Calculated properties

Task: estimate the DFT (PBEsol) result for rocksalt CdTe (space group Fm-3m).
Answer: D_calc 7.363 g/cm3, mean nearest-neighbour distance 3.002 Å, cell parameter a 6.005 Å and shortest Cd–X distance (X any atom) 3.002 Å
Experimentally, CdTe (F-43m) has a density of 5.85 g/cm³ (polycrystal, hot-pressed).

Task: estimate the DFT (r2SCAN) result for CdHg4S5 (space group I-4m2) (remark: without LO-TO splitting).
Answer: highest phonon wavenumber at q = 0 (without LO–TO splitting) 273 1/cm

Q: What does DFT (PBEsol) give for ScZnAlO4 (space group R3m) (-2.4% (0001) biaxial strain)?
A: The volume is 10.4 Å³/atom.

Q: What does DFT (PBEsol) give for Sr2HgB2O6 (space group R-3m) (remark: doubtful)?
A: The hole effective mass (harmonic mean over directions) is 1.262 m0.